Within HISS, O vacancy in the vicinity of the a-InGa₃Zn₂O₈/a-Al₂O₃ interface (a-InGa₃Zn₂O₈ side, 0.8 Å from interface 2, local coordination 1 Al + 2 Ga) (remark: one site in one model; one charge is only metastable; the glass itself may hold the carrier; a lower structure may be missing; the same calculation in HSE06 missed its lab check) is found to have a transition level above valence band of amorphous InGa3Zn2O8 (+2/0) of 4.48 eV.